{"compound": "T-phase (P42/nmc) Hf0.5Zr0.5O2 (110) film with 4 layers of metal ions and vacuum on both sides", "system": "indexing cell 3.6 × 3.6 × 5.2 Å, alternate-plane Hf/Zr order, substitution per face: 2 × (2 F for one O) per 26 Å²", "method": "r2SCAN+rVV10", "remark": "not checked against measurements; the film left that phase as it relaxed, and what it became depends on the search; the bare film was held to its symmetry", "total-energy change per oxygen atom of the bare film replaced by 2 F, with uptake of HF and release of H2O (exothermic if negative) [eV]": -3.226}
{"compound": "unsupported 4-cation-layer (001) slab cleaved from ferroelectric o-HfO2 (Pca21)", "system": "polarization along c, 1 F⁻ adsorbed on the positive surface and 1 O replaced by F on the negative surface per 26 Å² cell", "method": "LDA on r2SCAN+rVV10 geometries", "remark": "not checked against measurements; rough, as the bare film leaves this phase", "total-energy change from the pristine slab per charge pair introduced at the surfaces, with HF as reactant and H2O as product (negative = exothermic) [eV]": -2.554}
{"compound": "unsupported 6-cation-layer (001) slab cleaved from ferroelectric o-ZrO2 (Pca21)", "system": "polar c axis, 1×2 supercell, 1 F⁻ adsorbed on the positive surface and as many O replaced by F on the negative surface per 53 Å² cell", "method": "r2SCAN+rVV10", "remark": "not checked against measurements; includes the effect of the field from its faces' net charge; rough, as the bare film leaves this phase", "total-energy change from the pristine slab per charge pair introduced at the surfaces, with HF as reactant and H2O as product (negative = exothermic) [eV]": -2.074}